Q: What does r²SCAN give for RhO2 (P42/mnm)?
A: The V/N is 10.4 A^3/atom.